First-principles data

At the GGA-PBEsol level, α-beryllium oxide ((0001) biaxial strain, ε = -1%) shows a lowest zone-centre optic mode frequency (negative when imaginary) of 320.9 cm-1 and an average ε∞ of 3.122. As measured, unstrained BeO (alpha, P63mc) has an electronic permittivity of 3 (300 K, approximate).
At the LDA level, GaBN2 [P-6m2] shows a lowest zone-centre optic mode frequency (negative when imaginary) of -231.8 cm-1.